Computed values

## F-terminated amorphous HfO$_2$ (6.7 F nm⁻²), Cl atom (bonded to Hf of the surface) of reacted HCl (split into Cl (on Hf) and H (on O)), adsorption density 0.84 nm⁻²
r²SCAN ΔSCF on r²SCAN+rVV10 geometries results
remark: its lab check passed, but had no case like this; one small patch, and a learned potential made the glass; the surface is metastable, as it has a lower form; other products may be lower
core-level Cl 2p3/2 binding energy (from the vacuum level of the adsorbate-free surface, calibrated to one measured line): 203.35 eV